First-principles data

Within HSE, SrCu3Si2 (space group P63/mmc) is found to have an average DOS within approximately ±0.4 eV of the Fermi level of 0.306 states/eV per atom.

the hafnium titanium bismuth antimonide Hf4Ti8Bi3Sb (space group #8) was studied in PET-MAD-S 1.6 (machine-learned potential), where its atomic volume equals 20 Å3/atom.

Within LDA, a sheet of InTe (space group R-3m) (2 layers) is found to have an electron affinity χ of 4.2 eV.

Within WC, TaWGeSi3 (space group P4mm) is found to have an average DOS within approximately ±0.4 eV of the Fermi level of 0.238 states/eV per atom.

Within AM05, a neutral Sc-on-V antisite in BaScV2O8 (space group P-3m1) (36-atom cell) (remark: doubtful: a missing or small moment may come from starting with too little spin, or none) is found to have a cell spin magnetic moment of 0.002 Bohr magnetons and a maximum site-projected spin moment of 0.001 Bohr magnetons.

The (110) surface of TaNbCrFe (space group P4mm) (8.6 Å film) was studied in HSE (remark: doubtful: it includes the strain energy of another functional's geometry), where its E_surf equals 2.2 J/m^2.

Within SevenNet-l3i5+D3(BJ) (machine-learned potential), a neutral In antisite on the As site (site 3 of 6) in In8PAs6Sb (space group #8) (32-atom supercell, elemental reference states) is found to have a ΔEf of 1.6 eV.

The (0 0 1) facet of vanadium molybdenum carbide V2Mo2C3 (space group #12) (d_slab = 15.2 Å) was studied in r²SCAN, where its E_surf equals 2.4 J/m^2.